Calculated properties

- additional H atom in a-Cu60Zr40, mean over cells: r2SCAN on a learned potential's geometries (remark: a learned potential made the glass; too high, as those sites weren't relaxed in DFT) median energy of its other sites above the most stable 0.78 eV
- elementary step HCOOH* → COOH* + H* on Rh(111) precovered with 1.9 cyclopentadienyl groups per nm², 1.57 nm² cell: rev-vdW-DF2 (remark: not checked against measurements; an adsorbed state may be short-lived) reaction energy (each species adsorbed separately) -0.73 eV
- Sc2O3 with an amorphous structure, reaction Sc-O + HF → Sc-F + H-O of one molecule with one Sc-O bond, at one 2.11 Å bond picked for a low product, with the attacked Sc bonded to 6 O, and the leaving O to 4 Sc at angles of 101°, 104° and 113° to the bond: PBE0-D3(BJ) on r2SCAN+rVV10 geometries (remark: the same calculation in r2SCAN+rVV10 missed its lab check on reaction energies; a learned potential made the glass; other bonds change too; the search is unsure in glasses with a metal; the molecule falls apart with no barrier; the attacked bond doesn't fully break) reaction energy (from the free gas and the empty glass, negative if favourable) -1.85 eV
- gas-phase complex formed between RhCl3 and HN(CH3)2 before protolysis releases HCl and leaves Rh(N(CH3)2)Cl2, singlet: ωB97X-D3(BJ) total Hirshfeld charge on the first reactant's atoms -0.39 e
- bare Si(111), with adatoms and rest atoms (2×2), Cl atom (in Cl3Si; bonded to Si; one of 3 alike) of reacted SiCl4 (split into Cl3Si (on Si) and Cl (on Si)), coverage 0.65 per nm²: HSE06 ΔSCF on r2SCAN+rVV10 geometries (remark: its lab check passed, but had no case like this; the real surface's full reconstruction is left out; other products may be lower) core-level Cl 2p3/2 binding energy (from the vacuum level of the adsorbate-free surface, calibrated to one measured line) 204.58 eV
- Si0.5Ge0.5(100)-(2×1) with one Cl per dimer atom, etch step H(g) → H (on its neighbour Si), with the surface's Si-Si parted (the first reaction of H• near the Si-Si back bond of (*GeCl)(*Si)2SiCl), near the site: one Si atom starts bonded to Si at 2.36, Si at 2.36, Si at 2.39, Ge at 2.41 Å, 1.22 nm² cell: transition-state theory on RPBE//r2SCAN+rVV10 (remark: r2SCAN+rVV10 missed its lab check on barriers; another bond may react more easily; one random arrangement of the alloy; semilocal DFT tends to lower or remove radicals' barriers; the saddle may be that of another motion) log10 of the rate of crossing the barrier in s⁻¹ (from the gas at 1 Torr, per free site, 25 °C) 1.7, log10 of the rate of crossing the barrier in s⁻¹ (from the gas at 1 Torr, per free site, 250 °C) 3.3, log10 of the rate of crossing the barrier in s⁻¹ (from the gas at 1 Torr, per free site, 600 °C) 4.1
- bulk MnCl2 (R-3m), etch reaction MnCl2(s) + CF3COOH(g) → MnCl(CF3COO)(g) + HCl(g): rev-vdW-DF2//r2SCAN+rVV10 (remark: only r2SCAN+rVV10 has a lab check's verdict) overall reaction energy per atom removed 2.14 eV
- Ge(110), with one F on each top Ge atom, etch step (*Ge)(*GeF)2GeF + MeOH(g) → (*Ge)(*GeF)2Ge(OCH3) + HF(g) (MeOH replacing F), 1.36 nm² cell: ωB97M-V//r2SCAN+rVV10 (remark: r2SCAN+rVV10 missed its lab check on barriers) activation barrier (from the adsorbed state) 0.62 eV, transition-state energy (relative to the separated reactants) -0.13 eV, reverse barrier (from an intermediate) 0.38 eV, overall barrier (largest rise from any state to a later one, desorption included) 0.65 eV